First-principles data

At the DFT-HSE06 level, BeCd₄MgS₆ (space group #8) shows a CBM effective mass of 0.22 m_0. According to DFT-PBEsol, S₂Se₂SnZr (space group #81) (+2.4% (110) biaxial strain) has a CBM effective mass of 0.64 m_0. According to rVV10, CH4N2O (space group P21212) (at 0.5 GPa) has a CBM effective mass of 0.93 m_0. According to rVV10, F₂Xe (space group #139) (uniaxial [001] strain of +1.5%, laterally clamped) has a CBM effective mass of 1.28 m_0. At the rVV10 level, C₂₀H₈I₂Mn₂O₈S₂ (space group #2) (remark: doubtful) shows a CBM effective mass of 2.66 m_0. At the SCAN+rVV10 level, O₅Sc₂Sr₂ (space group #123) (-3% [100] uniaxial strain) shows a CBM effective mass of 0.74 m_0. According to DFT-r2SCAN, BaBiCuTe₃ (space group #63) has a CBM effective mass of 0.18 m_0. At the rev-vdW-DF2 level, ClISr (space group #12) (lattice fixed to that of CaClI) shows a CBM effective mass of 0.63 m_0. According to MVS, La₂O₇Si₂ (space group #12) has a CBM effective mass of 0.71 m_0. According to BLYP, AgAl₂LiSe₄ (space group #121) has a CBM effective mass of 0.20 m_0. At the DFT-HSE06 level, CsAgO2 (space group Pmmm) shows a CBM effective mass of 0.91 m_0. At the DFT-PBEsol level, Cd₅Pb₂Se₇ (space group #160) shows a CBM effective mass of 0.17 m_0. At the r2SCAN+D3(BJ)+SOC level, C₆H₄BCl₃N₂Se (space group #12) shows a CBM effective mass of 2.81 m_0. At the r2SCAN+SOC level, AlBGa₃P₅ (space group #160) shows a CBM effective mass of 0.22 m_0. At the vdW-DF-cx level, H₆PbPt (space group #166) shows a CBM effective mass of 0.36 m_0. At the DFT-PBEsol level, BaNb₄O₁₂Sr (space group #10) shows a CBM effective mass of 0.79 m_0. At the DFT (LDA) level, As₂Ba₃S₈ (space group #164) (-1.5% (0001) biaxial strain) shows a CBM effective mass of 0.36 m_0. At the OFR2 level, GaO₄Ta (space group #12) (remark: doubtful) shows a CBM effective mass of 1.52 m_0. At the DFT (LDA) level, GaSiGe2C3N (space group Pm) shows a CBM effective mass of 0.37 m_0. According to DFT-r2SCAN, GeI₄Tl₂ (space group #139) has a CBM effective mass of 0.12 m_0. According to GFN1-xTB (tight binding), Mo2W2S7Te (space group P3m1) (-0.8% uniaxial strain along [11-20]) (remark: doubtful) has a CBM effective mass of 0.87 m_0. At the DFT (LDA) level, CS₂ (space group #136) shows a CBM effective mass of 0.83 m_0. According to TASK, Cu₃Na₂P₂Rb (space group #166) has a CBM effective mass of 0.23 m_0. At the MVS level, Mg2SnO4 (space group C2/m) (+1.5% uniaxial strain along [100]) shows a CBM effective mass of 0.33 m_0. According to DFT-PBEsol, Bi₂O₉Si₃ (space group #176) (-1.2% [11̄00] uniaxial strain) has a CBM effective mass of 0.81 m_0. According to r2SCAN+D3(BJ)-ATM, C₄H₁₀N₄Se₂ (space group #14) has a CBM effective mass of 1.13 m_0. At the DFT-HSE06 level, R-Nb₂O₅ (+2% (010) biaxial strain) shows a CBM effective mass of 0.71 m_0. Measurements on Nb2O5 (α) find an electron mass of 4 m_e (oxygen-deficient, n-type, Seebeck effect). According to PBEsol+SOC, MnGeO4 (space group C2/m) (remark: doubtful) has a CBM effective mass of 0.96 m_0. According to DFT-r2SCAN, HfMo₄O₁₆Zr (space group #12) (+1% [100] uniaxial strain) (remark: doubtful) has a CBM effective mass of 0.96 m_0. According to MS2, GeHf₂O₈Si (space group #82) has a CBM effective mass of 1.40 m_0. At the rSCAN level, As₄IrRh₃Ti₄ (space group #215) shows a CBM effective mass of 0.62 m_0. At the DFT-r2SCAN level, O₈Sr₂Zr₃ (space group #12) shows a CBM effective mass of 1.29 m_0.